Calculated properties

compound, space group, system, method, remark, result
rhombohedral AcOH, R-3m, -, DFT (PBEsol), -, calculated minimum vertical band gap 3.442 eV
trigonal Ba2SeH2, P-3m1, -, r2SCAN meta-GGA, -, calculated minimum vertical band gap 2.698 eV
monoclinic CuBiO3, P21/c, "(001)-oriented surface, 16.7 Å film", HISS, -, calculated minimum vertical band gap 2.569 eV
Ba2TiSe4, -, "(100) film, about 7 Å thick (on the ordered crystal's own axes)", HISS, -, calculated minimum vertical band gap 0.936 eV
SnBiSbTe4, P2/m, "sheet, 2 layers", HSE06 hybrid DFT, -, calculated minimum vertical band gap 0.824 eV
Sb2SSeI2, Pm, "sheet, 2 layers", HISS+SOC, -, calculated minimum vertical band gap 1.871 eV; harmonic average of the effective mass of holes over crystal directions 0.942 mₑ
orthorhombic RbBeF3, P212121, "(001)-oriented surface, 18.8 Å film", HSE06 hybrid DFT, -, calculated minimum vertical band gap 8.344 eV
tetragonal SrBe2N2, I4/mcm, -, r2SCAN+rVV10, -, calculated minimum vertical band gap 2.468 eV
monoclinic Bi2AsS2, C2/m, -, HSE06 hybrid DFT, -, calculated minimum vertical band gap 0.780 eV
tetragonal ordered Ga0.8Al0.2P0.8As0.2, I-4m2, "(100)-oriented surface, 7.8 Å film", HSE06 hybrid DFT, -, calculated minimum vertical band gap 2.333 eV
trigonal PbSn2Se2Te, P3m1, "(11-20)-oriented surface, 6.5 Å film", r2SCAN meta-GGA, -, calculated minimum vertical band gap 0.909 eV
TiPtO4, I41md, "(110) surface, 13.8 Å film", vdW-DF2, -, calculated minimum vertical band gap 0.463 eV
monoclinic BaPdO3, C2/m, "(010)-oriented surface, 5.6 Å film", HSE06 hybrid DFT, -, calculated minimum vertical band gap 3.365 eV
orthorhombic ZrTi2SiO8, Cmmm, -, HISS, -, calculated minimum vertical band gap 4.295 eV
rhombohedral NaLuO2, R-3m, "(10-10)-oriented surface, 3.8 Å film", DFT (PBEsol), -, calculated minimum vertical band gap 0.467 eV
orthorhombic BaSn2O3, Imma, "(001)-oriented surface, 5.1 Å film", HSE06 hybrid DFT, -, calculated minimum vertical band gap 2.129 eV
monoclinic Cs2BaCd2Te4, C2/m, "(010)-oriented surface, 7.1 Å film", DFT (PBEsol), -, calculated minimum vertical band gap 0.433 eV
orthorhombic Sr2HfS4, Pbam, "(100)-oriented surface, 14.6 Å film", HSE12s+SOC, -, calculated minimum vertical band gap 2.499 eV
tetragonal Sc2GeTe4, I-4m2, "(100)-oriented surface, 5.8 Å film", HSEsol, -, calculated minimum vertical band gap 1.835 eV
tetragonal Zn2GeTe4, I-42m, -, DFT (PBEsol), -, calculated minimum vertical band gap 0.710 eV
monoclinic Cu2CdGeSSe3, Cm, "(010)-oriented surface, 12.0 Å film", r2SCAN meta-GGA, -, calculated minimum vertical band gap 0.877 eV
trigonal RbLiPdF6, P312, "(11-20)-oriented surface, 10.5 Å film", BEEF-vdW, doubtful: the gap is so narrow that the bands may be crossed or inverted, calculated minimum vertical band gap 0.138 eV
monoclinic Sn3S4Se2, C2/m, "sheet, 2 layers", r2SCAN+D3(BJ), -, calculated minimum vertical band gap 1.259 eV
tetragonal Cs5HBr4, I4/mmm, "(100)-oriented surface, 10.1 Å film", r2SCAN meta-GGA, -, calculated minimum vertical band gap 3.132 eV